First-principles data

vapor-phase HCOOH addition to MoOCl4 producing Mo(HCOO)(OH)Cl4 by ωB97X-D3(BJ) (remark: a species has a lower, rearranged form) => Hirshfeld charge on the Mo in the product 0.84 e
Ge(100)-(2×1) with 0.5 ML OH and 0.5 ML H (one of each on every dimer, OH all on one side of the row), band of the Ge-O stretch of O bonded to Ge and Hf (mixed with the Hf-O stretch of O bonded to Ge and Hf; the lower in wavenumber of 2 such; one mode per cell) at the reacting site after the step O-H* + Hf(NMe2)4 → O-Hf(NMe2)3* + HNMe2, computational cell 1.3 nm² in area by r2SCAN+rVV10 (remark: the product may have lower forms) => mean length of the stretching bonds 1.773 Å, Cartesian force constant between the bond's two atoms (along the bond) 19.3 eV/Å², share of the named motion in the band 32 %
polar o-ZrO2 with 6.25% of the cations replaced by La and 1.56% of the O sites left vacant as compensation, in-plane cell vectors of the polar phase's (111) plane scaled by 0% biaxial strain, own orientation of lowest energy, one special quasi-random Zr30La2O63 cell by HSE06 on r2SCAN+rVV10 geometries (remark: not checked against measurements) => energy relative to the polar Pca21 film 0.0 meV per formula unit
amorphous In-Ga-Zn-O (In:Ga:Zn = 2:3:1), In atom (bonded to 4 O and 1 H; to 4 O without the defect; 1.82 Å from the defect) at an O vacancy holding one H (charge -1; as H on metal; the missing O was bonded to 3 In; nearest metals In at 1.8 Å, In at 2.3 Å, In at 2.5 Å, Zn at 2.9 Å and Ga at 3.0 Å) by r²SCAN (remark: not checked against measurements; a learned potential made the glass; metals trap two of the electrons, and in HSE06 such forms are almost never as stable as charge +1; without the cell's charged background, about 0.2 eV higher per unit of positive charge; with the core hole its sign may differ) => initial-state In 1s binding-energy shift (relative to its element's mean in the defect-free film) 0.42 eV, initial-state In 1s binding-energy shift (relative to the same atom without the defect) 0.69 eV